Simulation summary

- Ga5B2N5P2 in R3m: r²SCAN+rVV10 (remark: doubtful: the result may have an error that comes from the set-up or the analysis) average distance from the Ga site to its first coordination shell 2.145 Å
- InGa2NAsP in Pm, No. 6, using the InAl2NAsP cell parameters: DFT-r2SCAN (remark: doubtful: the result may have an error that comes from the set-up or the analysis) average distance from the Ga site to its first coordination shell 2.282 Å